DFT results

intermetallic Mo2Co5Ir (Amm2, orthorhombic) was studied in rev-vdW-DF2, where its density of states within about 0.2 eV of the Fermi energy equals 0.854 states/eV per atom, its spin polarization near the Fermi level equals 3.23 % and its maximum site-projected spin moment equals 0.508 μB.
Within optB88-vdW, intermetallic NbRu2Cu (P4/mmm, tetragonal) is found to have a density of states within about 0.2 eV of the Fermi energy of 1.075 states/eV per atom and an average v_F of 3.141 10⁵ m/s.
Within PBEsol, intermetallic YAg5 (C2/m, monoclinic) (remark: doubtful: it relaxed to a cell whose proportions differ from the given one's by over 8%) is found to have a density of states within about 0.2 eV of the Fermi energy of 0.416 states/eV per atom, an isotropic shear modulus μ (Hill approximation) of 23.46 GPa, an isotropic Young's modulus in the Voigt–Reuss–Hill (VRH) scheme of 65.14 GPa, a Poisson's ratio ν_H in the Hill approximation of 0.388, a polycrystalline P-wave velocity of 3.694 km/s and a transverse wave speed c_T in a polycrystalline solid of 1.578 km/s.
Within PBEsol+SOC, intermetallic ErZrCo2 (Fm-3m, cubic) ((110) plane strained biaxially by -3%) is found to have a density of states within about 0.2 eV of the Fermi energy of 1.912 states/eV per atom, a maximum site-projected spin moment of 2.439 μB and a highest atom-resolved orbital moment m_L in absolute value of 3.077 μB.
Within optB86b-vdW, Ta4Mo (I4/m) is found to have a density of states within about 0.2 eV of the Fermi energy of 1.064 states/eV per atom.
Zr2NbGe2 (zirconium niobium germanide) (P4/mbm, tetragonal) was studied in MS1, where its density of states within about 0.2 eV of the Fermi energy equals 0.471 states/eV per atom.
Within PBEsol, intermetallic Mn2Fe3Al4 (P-3m1, trigonal) (at p = 12 GPa) is found to have a density of states within about 0.2 eV of the Fermi energy of 0.839 states/eV per atom, a spin polarization near the Fermi level of -24.18 % and a maximum site-projected spin moment of 1.528 μB.
Ca3CoC4 (C2/m) was studied in PBEsol, where its density of states within about 0.2 eV of the Fermi energy equals 0.306 states/eV per atom, its isotropic shear modulus μ (Hill approximation) equals 33.88 GPa, its isotropic Young's modulus in the Voigt–Reuss–Hill (VRH) scheme equals 88.55 GPa, its Poisson's ratio ν_H in the Hill approximation equals 0.307, its polycrystalline P-wave velocity equals 6.189 km/s and its transverse wave speed c_T in a polycrystalline solid equals 3.268 km/s.
Within r2SCAN, In4SnC2Te (P-6m2, hexagonal) is found to have a density of states within about 0.2 eV of the Fermi energy of 0.299 states/eV per atom.
intermetallic AuAl (Cmmm, orthorhombic) was studied in PBEsol+SOC, where its density of states within about 0.2 eV of the Fermi energy equals 0.213 states/eV per atom and its average v_F equals 12.25 10⁵ m/s.
GeSeTe (Immm, orthorhombic) (at p = 1.5 GPa) was studied in SOGGA, where its density of states within about 0.2 eV of the Fermi energy equals 0.260 states/eV per atom.
HfTi2Ta2N5 (hafnium titanium tantalum nitride) (R-3m, rhombohedral) (at the lattice parameters of HfTi2Mo2N5) was studied in AM05+SOC (remark: doubtful), where its density of states within about 0.2 eV of the Fermi energy equals 0.366 states/eV per atom.
Within r2SCAN, TiAl3-type Pd3In (I4/mmm) (-1.5% uniaxial strain along [100]) is found to have a density of states within about 0.2 eV of the Fermi energy of 0.400 states/eV per atom, an average v_F of 6.626 10⁵ m/s, an energy relative to the unstrained structure of 1.134 meV atom⁻¹ and a σ (uniaxial, tension positive) of -1.393 GPa.
intermetallic TiAuAl (P6_3/mmc, hexagonal) ((10-10) plane strained biaxially by +1.5%) was studied in PBEsol, where its density of states within about 0.2 eV of the Fermi energy equals 0.943 states/eV per atom, its energy relative to the unstrained structure equals 5.465 meV atom⁻¹ and its mean in-plane stress (negative in compression) equals 3.435 GPa.
Within WC, S (Pm-3m) (at 1.5 GPa) is found to have a density of states within about 0.2 eV of the Fermi energy of 0.444 states/eV per atom.
In2NP (R3m, rhombohedral) (at p = 8 GPa) was studied in PBEsol+D3(BJ), where its density of states within about 0.2 eV of the Fermi energy equals 0.116 states/eV per atom.
Within r²SCAN+rVV10, Ge3Se2S (Amm2) (+1.6% biaxial strain in the (001) plane) is found to have a density of states within about 0.2 eV of the Fermi energy of 0.061 states/eV per atom, an energy relative to the unstrained structure of 2.479 meV atom⁻¹ and a mean in-plane stress (negative in compression) of 1.132 GPa.
intermetallic RhNiAgIn3 (Amm2, orthorhombic) ((001) plane strained biaxially by -2%) was studied in BEEF-vdW, where its density of states within about 0.2 eV of the Fermi energy equals 0.456 states/eV per atom and its mean in-plane stress (negative in compression) equals -3.379 GPa.
Within LDA (VWN), RePtS3Se (P3m1, trigonal) is found to have a density of states within about 0.2 eV of the Fermi energy of 0.644 states/eV per atom, a spin polarization near the Fermi level of 39.93 % and a maximum site-projected spin moment of 0.565 μB.
Ag4AlSnSb2 (P-4m2) (on the lattice of Ag4InSnSb2) was studied in HSE06, where its density of states within about 0.2 eV of the Fermi energy equals 0.241 states/eV per atom.
Within TPSS, BaRhWO6 (barium rhodium tungsten oxide) (P312, trigonal) is found to have a density of states within about 0.2 eV of the Fermi energy of 0.402 states/eV per atom, a spin polarization near the Fermi level of -93.17 % and a maximum site-projected spin moment of 0.585 μB.
Hf6VSb2 (hafnium vanadium antimonide) (P-62m, hexagonal) (sheared by +5.4% between the [1-100] and [0001] axes) was studied in PBEsol, where its density of states within about 0.2 eV of the Fermi energy equals 0.765 states/eV per atom, its energy relative to the unstrained structure equals 15.66 meV atom⁻¹ and its shear stress σ_s equals 4.491 GPa.
Within r2SCAN, CdI2-type zirconium ditelluride (-1% axial strain in the [11-20] direction) is found to have a density of states within about 0.2 eV of the Fermi energy of 0.237 states/eV per atom and an average v_F of 4.079 10⁵ m/s.
W2ReS3Se3 (Cm) was studied in r²SCAN+D3(BJ), where its density of states within about 0.2 eV of the Fermi energy equals 0.483 states/eV per atom.